Calculations on NiPtCoFe (I-4m2, No. 119) with r2SCAN yield a cell parameter a of 3.708 Å and a unit cell dimension c of 7.149 Å.
With r2SCAN, we obtain for V substituting for Ta in TaRhSi (Pnma) (1 in 8) a cell parameter a of 6.357 Å, a unit-cell edge length b of 3.729 Å, a unit cell dimension c of 7.272 Å, an average nearest-neighbor distance at the 15-coordinate dopant site of 2.914 Å and a change in average atomic volume of -0.855 %.
With r2SCAN, we obtain for Ti substituting for Hf in Heusler HfNi2Al (Fm-3m) (1 in 8) a cell parameter a of 6.019 Å, an average nearest-neighbor distance at the 8-coordinate dopant site of 2.522 Å and a change in average atomic volume of -1.144 %.
Calculations on a palladium dopant on a copper site (Pd(Cu)) in stannite CdCu2GeTe4 (site fraction 1/8) with r2SCAN yield a cell parameter a of 6.169 Å, a unit cell dimension c of 12.11 Å, an average nearest-neighbor distance at the 4-coordinate dopant site of 2.622 Å and a change in average atomic volume of 0.469 %.